Simulation summary

crystal  symmetry  method  remark  highest Γ-point phonon frequency [cm^-1]
NiAu2Zn3  P4/mmm  PET-OMat-S (machine-learned potential)  without LO-TO splitting  203
tetragonal Ir$_{3}$RhIn$_{4}$  I4/mmm, no. 139  MACE-MPA-0 (machine-learned potential)  without LO-TO splitting  187
tetragonal FrLiPo  P4/nmm, no. 129  DFT (PBEsol)  without LO-TO splitting  289
tetragonal Ru$_{2}$AuAl$_{3}$  P4/mmm, no. 123  DFT (PBEsol)  without LO-TO splitting  414
tetragonal Hf$_{4}$NbN$_{5}$  I4/m, no. 87  SevenNet-l3i5 (machine-learned potential)  without LO-TO splitting  499
FeCoPd4  P4/mmm  PET-OMat-S (machine-learned potential)  without LO-TO splitting  243
tetragonal Hf$_{4}$CN$_{3}$  P4/mmm, no. 123  DFT (PBEsol)  without LO-TO splitting  591
La4YIn5  P4/mmm  DFT (PBEsol)  without LO-TO splitting  138